First-principles data

Formula; Space group; Case; Theory; Remark; Result
orthorhombic Pt2Te (platinum telluride); Cmcm, no. 63; -; r2SCAN+rVV10; -; states at Fermi level with spin-orbit coupling 0.72 per eV per atom
orthorhombic rubidium tetrathiomolybdate; Pnma, no. 62; (1 0 1) slab, Rb termination above 2 S, S, Mo, Rb, RbS2 and S; r2SCAN+rVV10; -; surface energy 0.30 J/m²
Gd0.5Ho1.5Ti2O7; Fd-3m; random alloy; HSE06; 4f levels left out; theoretical band gap 4.46 eV
Ba2GeTe2Se2; P21/m; Ba vacancy, site 2e at 0.23 0.25 0.56; DD-RSH-CAM; -; "transition level above valence band (0/-2) 0.64 eV; transition level below conduction band (0/-2) 1.29 eV"
trigonal Mg2SeS; P3m1, no. 156; V(Mg) defect, site 1a at 0 0 0; HSE06; -; "transition level above valence band (-1/-2) 1.52 eV; transition level below conduction band (-1/-2) 2.33 eV"
ZrFeSi; Pnma; (101) surface, ending in ZrSi over Zr; r2SCAN; -; surface energy 2.25 J/m²
AgC6F5; Cmcm; (100) surface, ending in 2 F over 2 C, from the bulk band edges; HSE06; -; ionization potential 7.18 eV
orthorhombic Pr3SbO7; Cmcm, no. 63; (1 1 0) slab, a half-occupied layer of O termination above O, from the bulk band edges; HSE06; 4f levels left out; ionization potential 6.57 eV
double perovskite Ba2ScTaO6; -; Zr(Sc) defect; r2SCAN with HSE06 band edges; further charges may be stable; "transition level above valence band (+1/0) 4.65 eV; transition level below conduction band (+1/0) 0.01 eV"
orthorhombic NaW2O5(AsO4); P2_12_12_1, no. 19; N(O) defect, site 4a at 0.1 0.75 0.2; DD-RSH-CAM; further charges may be stable; "transition level above valence band (+3/-1) 2.81 eV; transition level below conduction band (+3/-1) 1.88 eV"
orthorhombic Y2TiO5; Pnma, no. 62; Y(i) defect, in the growth that favours it most; r2SCAN with HSE06 band edges; further charges may be stable; formation energy with Fermi level in mid gap -0.35 eV
tetragonal zinc orthotitanate; P4_322, no. 95; Ti(i) defect; r2SCAN with HSE06 band edges; further charges may be stable; "unpaired electrons (charge +4) 0.00; unpaired electrons (charge +3) 1"
tetragonal CaAg2Ge2 (calcium silver germanide); I4/mmm, no. 139; dilute B(Ge) defect; r2SCAN; -; "heat of solution at saturation 1.85 eV; change of volume -15.4 Å³ per solute atom"
MgHg3Se4; I-42m; (001) surface, ending in half a plane of Hg over 2 Se; r2SCAN+rVV10; -; tensile surface stress averaged over directions 0.2 N/m
hexagonal gallium(III) nitride; -; V(N)-Si(Ga); HSE06; Si_Ga–v_N(+4) may not be converged; net spin moment (charge +4) 0 μB
orthorhombic PbUO2(SeO3)2; Pmc2_1, no. 26; V(O) defect, site 4c at 0.35 0.35 0.61; r2SCAN with HSE06 band edges; further charges may be stable; "transition level above valence band (+2/0) 1.88 eV; transition level below conduction band (+2/0) 1.67 eV"